transition-state theory on rev-vdW-DF2//r2SCAN+rVV10 run on amorphous Al2O3 film surface with an areal OH density of 7.2/nm², reaction Ru(tmm)(CO)3 → Ru(tmm)(CO)2* + CO (Ru(tmm)(CO)3 = tricarbonyl(trimethylenemethane)ruthenium) at a full inhibitor layer of aniline (bound by aniline + OH* → C6H6N* + H2O; 4.5 per nm²), cell footprint 1.11 nm², gas pressure set to 10 Pa (remark: not checked against measurements; a surface atom is drawn up, over an unknown barrier; from a constrained structure, not a true saddle; one patch of a glass that a learned potential made; the final products' energy is unknown; the slab has a lower form; with estimated vibrations) finished: log10 of the site-normalised net rate (s⁻¹) at 150 °C, parallel reactions not considered = -74.6, log10 of the site-normalised net rate (s⁻¹) at 250 °C, parallel reactions not considered = -60.4, log10 of the site-normalised net rate (s⁻¹) at 350 °C, parallel reactions not considered = -50.8